DFT (r2SCAN) gives glaserite-type K$_{3}$LuV$_{2}$O$_{8}$ a DOS effective mass m$_{d}$* of the conduction band of 2.9 m_0, a conduction-band effective DOS at 300 K of 1.3e+20 per cm³, an energy separation between the two lowest conduction bands of 0.00 eV, an effective mass of holes of 4.5 m_0, a m$_{dh}$* of 11 m_0 and an effective DOS N$_{v}$ (T = 300 K) of 9.5e+20 per cm³.
r2SCAN+rVV10 gives PbAl2I2Br6 (C2/m) a heat of formation of -1.08 eV/atom.